[DD-RSH-CAM] ferroelectric SrBi2Ta2O9, Ar at an interstitial site: dNN(Ar–O) at q = 0 = 2.68 Å